Computed values

LiCaAs [P6₃/mmc, no. 194], at the lattice parameters of LiSrAs by revTPSS => theoretical min. direct gap 1.267 eV
YZnPO [R3̄m, no. 166], [11̄00]–[112̄0] shear strain: +4.5% by r²SCAN+rVV10 => theoretical min. direct gap 1.458 eV
Zn₂HgPI₃ [Pm, no. 6] by r²SCAN0 => theoretical min. direct gap 3.387 eV
Mg₃Zn₃Se₅Te [P3m1, no. 156] by r²SCAN-L => theoretical min. direct gap 1.202 eV